formula	system	theory	remark	result
gas-phase reaction [AlH2(SH)]2 → 2 AlH2(SH)	-	ωB97M(2)//PBE0-D3(BJ)	not checked against measurements	298 K dissociation enthalpy 153.0 kJ mol⁻¹
underdense amorphous InGaZnO4 of density 5.53 g/cm³	O atom (bonded to 1 In and 2 Ga; 3.60 Å from the defect) at interstitial H (charge -1; as a hydroxyl; nearest metals Ga at 2.4 Å, Zn at 2.5 Å, Zn at 2.5 Å, Zn at 2.9 Å and Ga at 3.1 Å)	HSE06 on r2SCAN geometries	such values missed their lab check; a learned potential made the glass; it may ionize in a larger cell; metals trap two of the electrons, and in HSE06 such forms are almost never as stable as charge +1; includes a lasting rearrangement of the glass	oxygen-17 quadrupolar coupling C_Q 5.27 MHz